Calculated properties

Fe5IrPt2 (I4/mmm); DFT-r2SCAN; lightness (L*): 79; a*: -1; CIELAB b*: 3; metric chroma C*ab: 3
tetragonal LaAgZnF6 (lanthanum silver zinc fluoride) (P4_2nm); DFT-r2SCAN; energy above the ground-state hull: 128 meV atom⁻¹; cohesive energy: 4.51 eV per atom; calculated density: 4.91 g cm⁻³
cubic MgRuIrSi (magnesium ruthenium iridium silicide) (F-43m); DFT-r2SCAN; ε2^inter(3 eV): 10; ε2^inter(5 eV): 8.1
LaPtZn (Pnma); DFT-r2SCAN; occupation n_3d per Zn atom: 10; centroid of the occupied Zn 3d PDOS (EF = 0): -7.29 eV
orthorhombic CaCuPtO4 (calcium copper platinum oxide) (Imma); r²SCAN+U; energy above the ground-state hull: 75 meV atom⁻¹; calculated density: 6.79 g cm⁻³; ΔEf with SOC: -1.515 eV per atom
LaZnPO (P4/nmm); DFT-r2SCAN; occupation n_3p per P atom: 4.5; centre of gravity of the occupied P 3p states with respect to the top of the valence band: -2.48 eV; occupation n_2p per O atom: 4.7; centre of gravity of the occupied O 2p states with respect to the top of the valence band: -3.46 eV
Y3CuIn3Ge2 (P-62m); DFT-r2SCAN; ε2^inter(3 eV): 17; ε2^inter(5 eV): 6.5
Sr3Ga3SbSi2O14 (P321); DFT-r2SCAN; effective mass of electrons in the (001) plane: 0.46 mₑ; effective mass of electrons along the crystallographic c axis: 0.45 mₑ